First-principles data

Calculations on LaScCN<sub>2</sub>O<sub>2</sub> (space group P3m1, No. 156) with r²SCAN (remark: doubtful) yield a harmonic mean of the directional hole effective masses of 1.423 m_0. With r²SCAN, we obtain for Ba<sub>3</sub>Sc<sub>4</sub>O<sub>9</sub> (space group R-3, No. 148) a harmonic mean of the directional hole effective masses of 1.384 m_0. Calculations on Cs2Mg2CuAgSe4 (space group C2/m) with HLE16 (remark: doubtful) yield a harmonic mean of the directional hole effective masses of 1.695 m_0. Calculations on Cs2RbInF6 (space group R-3) with DFT-LDA (remark: doubtful) yield a harmonic mean of the directional hole effective masses of 2.227 m_0. Calculations on Sr<sub>2</sub>MgSe<sub>3</sub> (space group P-3m1, No. 164) with GLLB-SC yield a harmonic mean of the directional hole effective masses of 0.518 m_0. With GGA-PBEsol, we obtain for TlCd<sub>2</sub>BO<sub>3</sub>BrCl (space group R3, No. 146) (remark: doubtful) a harmonic mean of the directional hole effective masses of 2.921 m_0. With r2SCAN+D4, we obtain for RbAuH<sub>2</sub>I<sub>4</sub> (space group I222, No. 23) a harmonic mean of the directional hole effective masses of 1.094 m_0. With OFR2, we obtain for BaPtH4 (space group Immm, orthorhombic) a harmonic mean of the directional hole effective masses of 0.597 m_0. With MVS, we obtain for MgHgPb2P4 (space group I-4) a harmonic mean of the directional hole effective masses of 0.162 m_0. Calculations on Sr<sub>6</sub>ZrO<sub>8</sub> (space group Fm-3m, No. 225) with DFT-LDA (remark: doubtful) yield a harmonic mean of the directional hole effective masses of 1.288 m_0. Calculations on Cd<sub>2</sub>Pb<sub>2</sub>SeTe<sub>3</sub> (space group P3m1, No. 156) with BEEF-vdW yield a harmonic mean of the directional hole effective masses of 1.008 m_0. With vdW-DF3-opt2, we obtain for Pb<sub>2</sub>ClF<sub>5</sub> (space group I4mm, No. 107) a harmonic mean of the directional hole effective masses of 0.902 m_0. With GGA-PBEsol, we obtain for BaMgLa<sub>2</sub>O<sub>5</sub> (space group Immm, No. 71) a harmonic mean of the directional hole effective masses of 2.079 m_0, a Hill-averaged shear modulus G<sub>H</sub> of 55.08 GPa, an aggregate Young's modulus Y (VRH) of 142.7 GPa, a VRH Poisson's ratio of 0.295 and an aggregate compressional wave velocity V<sub>P</sub> of 5.490 km s⁻¹. Calculations on SrPbSO<sub>6</sub> (space group P312, No. 149) with TASK (remark: doubtful) yield a harmonic mean of the directional hole effective masses of 4.921 m_0. With r2SCAN+D3(BJ), we obtain for Sn2STeSe2 (space group Cm) (remark: doubtful) a harmonic mean of the directional hole effective masses of 0.615 m_0. Calculations on GaAl<sub>2</sub>As<sub>2</sub>Sb (space group Imm2, No. 44) with r²SCAN (remark: doubtful) yield a harmonic mean of the directional hole effective masses of 0.209 m_0.